With PBEsol on r²SCAN+rVV10 geometries, we obtain for an unsupported 8-cation-layer Hf₀.₅Zr₀.₅O₂ (101) slab cleaved from the tetragonal P42/nmc phase (indexing cell 3.6 × 3.6 × 5.2 Å, alternate-plane Hf/Zr order, substitution per face: 4 × (2 F for one O) per 45 Å²) (remark: not checked against measurements; the film left that phase as it relaxed, and what it became depends on the search) an excess energy per surface area (mean of both faces, relative to the crystal and free HF and H2O at 0 K) of -1.064 J/m², an energy relative to the bulk monoclinic (P21/c) phase and free HF and H2O at 0 K of -80.5 meV per cation, an energy change from the bare film (per O replaced by 2 F, taking up HF and giving off H2O, negative if favorable) of -1.604 eV and a magnitude of the difference between its faces' vacuum levels of 0.32 eV.
With HSE, we obtain for the vacancy–fluorine complex (v_Ga–Fᵢ) in wurtzite gallium nitride (most favourable atomic arrangement for each defect charge) (remark: not checked against measurements) a transition level above the valence band top at a hydrostatic volume change of -1.5% (-1/-2) of 2.016 eV, a transition level above the valence band top at a hydrostatic volume change of +1.5% (-1/-2) of 1.981 eV, a transition level above the valence band top at -2% biaxial strain in the (001) plane (-1/-2) of 2.038 eV, a transition level above the valence band top at +2% biaxial strain in the (001) plane (-1/-2) of 1.799 eV, a transition level above the valence band top at -1% strain under uniaxial stress along [100] in the most favourable orientation (-1/-2) of 1.969 eV and a transition level above the valence band top at +1% strain under uniaxial stress along [100] in the most favourable orientation (-1/-2) of 1.968 eV.
With r²SCAN, we obtain for an O atom (bonded to 2 Ga and 2 Zn; 3.89 Å from the defect) at an O vacancy holding two H (charge +2; as one H on metal and a hydroxyl; the missing O was bonded to 3 Ga; nearest metals Ga at 1.8 Å, Ga at 1.9 Å, Ga at 2.2 Å, Ga at 3.4 Å and Ga at 3.7 Å) in amorphous Ga-Zn-O with Ga:Zn = 5:1 (remark: such values missed their lab check; a learned potential made the glass) a quadrupole coupling C_Q of ¹⁷O of 3.20 MHz and a field-gradient asymmetry η of 0.82.
With HSE06 ΔSCF, we obtain for an O atom (bonded to 1 H at 1.00 Å and 3 Hf at 2.14 to 2.34 Å; bonded to the added H; 4.2 Å into the amorphous HfO2 from the interface) at interstitial H (charge +1; 4.7 Å into the amorphous HfO2 from the interface) in a stack of amorphous HfO2 on amorphous Al2O3 (remark: atoms' shifts narrowly missed their lab check; one small model of the interface) a core-level O 1s binding-energy shift (relative to the same atom without the defect) of 1.92 eV.
With TASK, we obtain for an N vacancy with added 2 H near the interface of Si3N4 on Si(001) (0.1 Å from interface 1 on the Si side) (remark: one site in one model; the same calculation in HSE06 missed its lab check) a transition level above valence band of Si (+1/0) of 0.24 eV.
With HSE06 on r²SCAN geometries, we obtain for an O atom (bonded to 1 In, 1 Ga and 2 Zn; 2.99 Å from the defect) at an O vacancy holding two H (charge 0; as two H on metals; the missing O was bonded to 3 In; nearest metals In at 2.0 Å, In at 2.2 Å, In at 2.5 Å, Zn at 2.6 Å and In at 3.6 Å) in non-crystalline In–Ga–Zn oxide with [In]:[Ga]:[Zn] = 3:1:1 (remark: such values missed their lab check; a learned potential made the glass) a quadrupole coupling C_Q of ¹⁷O of -3.43 MHz.
Calculations on a C atom (bonded to O and 2 C; one of 4 alike) of gaseous bis(acetylacetonato)palladium (Pd(acac)2) (isolated molecule) with r²SCAN on r²SCAN+rVV10 geometries yield a Bader charge of C (ground state) of 0.70 e and a Bader charge of C (with the core hole, counting its charge) of -0.38 e.
Calculations on wurtzite GaN alloyed with Fe at 8.33% of the cation sites (zero stress, one Ga₄₄Fe₄N₄₈ special quasirandom structure (SQS), single-domain) with HSE (remark: not checked against measurements) yield a piezoelectric constant e33 of 0.76 C/m², a piezoelectric constant e31 of -0.40 C/m², a piezoelectric constant e15 of -0.27 C/m² and a piezoelectric constant e31,f of a clamped film of -0.60 C/m².
With HSE06 ΔSCF on r²SCAN geometries, we obtain for a Zn atom (neighbours O at 1.91, 1.94 and 1.98 Å; H at 1.71 Å; nearest metal Zn at 2.87 Å; 1.71 Å from the defect) at interstitial H (charge -1; as H on metal; nearest metals Zn at 1.7 Å, In at 1.9 Å, Zn at 2.7 Å, In at 2.9 Å and Ga at 3.3 Å) in amorphous InGaZnO4 (remark: not checked against measurements; a learned potential made the glass; usually not the lowest form at this charge; includes a lasting rearrangement of the glass; without the cell's charged background, about 0.2 eV higher per unit of positive charge) a core-level Zn 2p binding-energy shift (relative to its element's mean in the defect-free film) of 0.15 eV.
Calculations on gaseous MoOBr4 with PBE0-D3(BJ) yield a dipole moment of 0.30 D, a HOMO energy of -7.97 eV, a calculated HOMO-LUMO gap of 2.43 eV, a zero-point energy of 18.4 kJ/mol and a standard entropy at 298 K of 423 J/(mol K).
Calculations on TiCl4 adsorbed on bare Mo(110) (coverage 0.89 per nm², intact) with rev-vdW-DF2 (remark: partly dissociated, with a bond stretched by over 18%; at best metastable, as a reacted form is lower in r2SCAN+rVV10) yield a shortest bond from adsorbate Ti to surface Mo of 2.56 Å.
Calculations on the gas-phase reaction Ta(OEt)5 + HF → TaF(OEt)4 + EtOH with ωB97M-V//PBE0-D3(BJ) (remark: not checked against measurements) yield a reaction enthalpy at 298 K of -43.6 kJ/mol, a Gibbs energy of reaction at 298 K and 1 bar of -59 kJ/mol, a Gibbs energy of reaction at 500 K and 1 bar of -70 kJ/mol and a Gibbs energy of reaction at 700 K and 1 bar of -81 kJ/mol.
Calculations on a free-standing 1.47 nm diameter [111] nanowire of Au (Fm-3m) (69 atoms per repeat, 300 K, current along the wire) with r²SCAN (remark: not checked against measurements; the k-mesh may miscount a channel) yield a ballistic conductance of 12.1 G₀, a ballistic conductance per cross-sectional area of 0.554 ×10¹⁵ S/m², a ratio to the bulk's ballistic conductance per area of 0.656 and a ratio to the bulk's conductivity (at the same constant relaxation time) of 0.391.
Calculations on N on O's site in monoclinic HfO2 (P21/c) (on the O site with 3 Hf neighbours at a mean 2.08 Å, net spin 0 μB at charge +3 and 1 μB at charge +2, in a metastable form at charge +2) with r²SCAN (remark: one charge is never the lowest (negative U); a lower electronic state was found; such values missed their lab check) yield a relaxation energy (charge +3, from the geometry of charge +2) of 1.31 eV and a relaxation energy (charge +2, from the geometry of charge +3) of 3.74 eV.
With DD-PBE0 on r²SCAN geometries, we obtain for a single Zn interstitial in amorphous SiOₓ, x = 1.5 (in charge state +2, EF = (E_VBM + E_CBM)/2, averaged over the most favourable site per cell) (remark: not checked against measurements; the glass is a bond-switching model) a solution energy (against a free Zn atom) of 2.27 eV.
Calculations on an In atom (neighbours O at 2.05, 2.14, 2.26 and 2.33 Å; nearest metal Zn at 2.76 Å; 2.83 Å from the defect) with the most spin in its sphere at an O vacancy holding one H (charge 0; as H on metal; the missing O was bonded to 3 In and 1 Zn; nearest metals Zn at 1.9 Å, In at 2.5 Å, Zn at 2.6 Å, In at 2.6 Å and In at 2.8 Å) in non-crystalline In–Ga–Zn oxide with [In]:[Ga]:[Zn] = 5:1:6 with LAK on r²SCAN geometries (remark: not checked against measurements; a learned potential made the glass; the structure isn't a minimum in HSE06; it may ionize in a larger cell; the isotropic part lacks core polarization; this form is never the stable one in HSE06) yield an isotropic ¹¹⁵In hyperfine coupling of 3125 MHz, a principal ¹¹⁵In hyperfine value (smallest in size) of 3069 MHz, a principal ¹¹⁵In hyperfine value (middle in size) of 3073 MHz and a principal ¹¹⁵In hyperfine value (largest in size) of 3231 MHz.